{"formula": "cubic Fe3O4", "experiment": "resistivity 4000 μΩ cm (inverse spinel, 298 K, conductivity, approximate)", "xc": "phonons alone in PBEsol, with the spins held in order, at 300 K", "phonon-limited resistivity at 300 K [μΩ cm]": 293.98, "phonon-limited mean free path of electrons at 300 K [nm]": 1.1}
{"formula": "hexagonal Co5Ge3", "sg": "P-62m", "xc": "r²SCAN", "largest atomic moment [μB]": 1.73, "magnetisation [T]": 0.31, "size of the spin polarisation at Fermi level [%]": 47, "lead of parallel spins over the best other order [meV per magnetic atom]": -18.2}
{"formula": "huntite-type NdAl3(BO3)4", "xc": "r²SCAN", "formation energy [eV per atom]": -3.07}
{"formula": "rhombohedral CaMgSn2S4", "sg": "R-3m", "xc": "r²SCAN+rVV10", "volume [Å³ per atom]": 22.5}